{"compound": "SrAuIn", "space_group": "Pnma", "system": "(001) surface, ending in In over Au", "method": "r²SCAN", "E_surf [J m-2]": 0.85}
{"compound": "Nd2BiN", "space_group": "P4/nmm", "system": "(110) surface, ending in half a plane of Nd over NdBiN", "method": "r2SCAN+rVV10", "E_surf [J m-2]": 0.92}
{"compound": "Na3VF6(010) slab", "space_group": "P21/c, no. 14", "system": "outermost layer F, subsurface F", "method": "r2SCAN+U", "E_surf [J m-2]": 0.53}
{"compound": "BaBi2O5(100) slab", "space_group": "Cmcm, no. 63", "system": "outermost layer BaBi2O5, subsurface BaBi2O5", "method": "r²SCAN", "E_surf [J m-2]": 0.64}
{"compound": "ThZn4(101) slab", "space_group": "I4/mmm, no. 139", "system": "outermost layer Zn, subsurface Zn and Th", "method": "r²SCAN", "E_surf [J m-2]": 1.51}
{"compound": "CaMoO3", "space_group": "P21/c", "system": "(010) surface, ending in 2 O over O", "method": "r2SCAN+U", "E_surf [J m-2]": 1.42}
{"compound": "BaBeF4", "space_group": "Pnma", "system": "(001) surface, ending in F over F and Ba", "method": "r²SCAN", "E_surf [J m-2]": 0.43}
{"compound": "ordered In0.5Ga0.5Br2(010) slab", "space_group": "P2/c, no. 13", "system": "outermost layer In, subsurface 2 Br and 4 Br", "method": "r2SCAN+rVV10", "E_surf [J m-2]": 0.14}
{"compound": "Ti10Si7(10-11) slab", "space_group": "P-31m, no. 162", "system": "outermost layer Ti, subsurface Si", "method": "r²SCAN", "E_surf [J m-2]": 1.98}
{"compound": "LaRh2Si2(001) slab", "space_group": "I4/mmm, no. 139", "system": "outermost layer a half-occupied layer of La, subsurface Si", "method": "r²SCAN", "E_surf [J m-2]": 1.43}
{"compound": "HfNb8(11-3) slab", "space_group": "C2/m, no. 12", "system": "outermost layer HfNb8, subsurface HfNb8", "method": "r²SCAN", "E_surf [J m-2]": 2.15}
{"compound": "GaRuSbO6(110) slab", "space_group": "P42nm, no. 102", "system": "outermost layer O (out of 3 O), subsurface 2 O (out of 3 O) and Ga2Ru2Sb2O6", "method": "r²SCAN", "E_surf [J m-2]": 1.53}
{"compound": "CaRhBN(101) slab", "space_group": "P4/nmm, no. 129", "system": "outermost layer Ca, subsurface Rh", "method": "r²SCAN", "E_surf [J m-2]": 1.74}
{"compound": "half-Heusler ScPtBi(110) slab", "system": "outermost layer ScPtBi, subsurface ScPtBi", "method": "r²SCAN", "E_surf [J m-2]": 1.13}
{"compound": "CsVO2(SeO3)", "space_group": "P21", "system": "(001) surface, ending in O over Se and Cs", "method": "r²SCAN", "E_surf [J m-2]": 0.29}
{"compound": "Ge2Te3(10-11) slab", "space_group": "P-31m, no. 162", "system": "outermost layer Te, subsurface Ge", "method": "r2SCAN+rVV10", "E_surf [J m-2]": 0.33}
{"compound": "A15 Nb3Te(100) slab", "system": "outermost layer a half-occupied layer of Nb, subsurface Nb2Te", "method": "r²SCAN", "E_surf [J m-2]": 1.90}
{"compound": "Zn4P6N12Te(110) slab", "space_group": "I-43m, no. 217", "system": "outermost layer a half-occupied layer of P, subsurface 2 N", "method": "r²SCAN", "E_surf [J m-2]": 2.90}
{"compound": "CaNi2Si(10-10) slab", "space_group": "P63/mmc, no. 194", "system": "outermost layer a half-occupied layer of Si, subsurface CaNi2", "method": "r²SCAN", "E_surf [J m-2]": 1.78}
{"compound": "CuMn(PO4)2(10-1) slab", "space_group": "P21/m, no. 11", "system": "outermost layer 2 O, subsurface O", "method": "r²SCAN", "E_surf [J m-2]": 0.58}
{"compound": "Sc2Rh5ZnB2(110) slab", "space_group": "P4/mbm, no. 127", "system": "outermost layer a half-occupied layer of Zn, subsurface ScRh2", "method": "r²SCAN", "E_surf [J m-2]": 2.11}
{"compound": "V2GaC", "space_group": "P63/mmc", "system": "(10-10) surface, ending in V2Ga over 2 C", "method": "r²SCAN", "E_surf [J m-2]": 3.11}
{"compound": "ordered In0.75Ga0.25Sb(001) slab", "space_group": "I-42m, no. 121", "system": "outermost layer a half-occupied layer of In, subsurface 2 Sb", "method": "r2SCAN+rVV10", "E_surf [J m-2]": 0.73}
{"compound": "τ-MnAl(101) slab", "system": "outermost layer MnAl, subsurface MnAl", "method": "r²SCAN", "E_surf [J m-2]": 1.61}